MACE-MPA-0 (machine-learned potential) predicts that AgCu6Ni in Pmm2 (+2% biaxial strain in the (010) plane, other dimensions held) has an energy relative to the unstrained cell of 9.024 meV/atom and a mean in-plane stress, positive in tension of 5.346 GPa.
GGA-PBEsol gives BrCl5K2Te in I4mm (+1.2% uniaxial strain along [100]) an energy relative to the unstrained cell of 0.022 meV/atom and a uniaxial stress, positive in tension of 0.198 GPa.